Task: estimate the r²SCAN+rVV10 result for CsKSiTe2S (P-1).
Answer: average partial charge on cesium by Bader partitioning 0.79 e, average partial charge on potassium by Bader partitioning 0.81 e, average partial charge on silicon by Bader partitioning 1.69 e, average partial charge on tellurium by Bader partitioning -0.94 e and average partial charge on sulfur by Bader partitioning -1.42 e

Q: What does r²SCAN give for Pd5SnSi (P4/mmm)?
A: The average partial charge on palladium by Bader partitioning is -0.36 e, the average partial charge on tin by Bader partitioning is 0.84 e and the average partial charge on silicon by Bader partitioning is 0.95 e.

Task: estimate the r²SCAN result for Co2RhGa3 (P4/mmm).
Answer: average partial charge on cobalt by Bader partitioning -0.31 e, average partial charge on rhodium by Bader partitioning -0.69 e and average partial charge on gallium by Bader partitioning 0.44 e

Q: What does r²SCAN give for Ba2SrBi6Ta6O27 (Immm)?
A: The average partial charge on barium by Bader partitioning is 1.57 e, the average partial charge on strontium by Bader partitioning is 1.64 e, the average partial charge on bismuth by Bader partitioning is 1.99 e, the average partial charge on tantalum by Bader partitioning is 3.01 e and the average partial charge on oxygen by Bader partitioning is -1.29 e.

Q: What does r²SCAN give for Pd7InGa2 (I4/mmm)?
A: The average partial charge on palladium by Bader partitioning is -0.31 e, the average partial charge on indium by Bader partitioning is 0.84 e and the average partial charge on gallium by Bader partitioning is 0.65 e.

Task: estimate the r²SCAN result for Ba2Pt6SbP (C2/m).
Answer: average partial charge on barium by Bader partitioning 1.38 e, average partial charge on platinum by Bader partitioning -0.56 e, average partial charge on antimony by Bader partitioning 0.42 e and average partial charge on phosphorus by Bader partitioning 0.16 e

Task: estimate the r²SCAN+rVV10 result for RbGdCuS3 (Cmcm).
Answer: average partial charge on rubidium by Bader partitioning 0.83 e, average partial charge on gadolinium by Bader partitioning 1.90 e, average partial charge on copper by Bader partitioning 0.59 e and average partial charge on sulfur by Bader partitioning -1.10 e

Task: estimate the r²SCAN result for Pr2Mn3Cu9P7 (P-6).
Answer: average partial charge on praseodymium by Bader partitioning 1.62 e, average partial charge on manganese by Bader partitioning 0.99 e, average partial charge on copper by Bader partitioning 0.18 e and average partial charge on phosphorus by Bader partitioning -1.12 e

Task: estimate the r²SCAN+rVV10 result for C7H5ClN2O3 (P2_1/c).
Answer: average partial charge on carbon by Bader partitioning 0.28 e, average partial charge on hydrogen by Bader partitioning 0.28 e, average partial charge on oxygen by Bader partitioning -0.75 e, average partial charge on nitrogen by Bader partitioning -0.48 e and average partial charge on chlorine by Bader partitioning -0.16 e

Q: What does r²SCAN give for CaPd2Al3 (Cmcm)?
A: The average partial charge on calcium by Bader partitioning is 1.38 e, the average partial charge on palladium by Bader partitioning is -2.35 e and the average partial charge on aluminum by Bader partitioning is 1.11 e.

Task: estimate the r²SCAN result for CaMgAg (P-62m).
Answer: average partial charge on calcium by Bader partitioning 1.34 e, average partial charge on magnesium by Bader partitioning 1.09 e and average partial charge on silver by Bader partitioning -2.43 e

Q: What does r²SCAN give for YCo2B2C (I4/mmm)?
A: The average partial charge on yttrium by Bader partitioning is 1.86 e, the average partial charge on cobalt by Bader partitioning is -0.04 e, the average partial charge on boron by Bader partitioning is 0.35 e and the average partial charge on carbon by Bader partitioning is -2.49 e.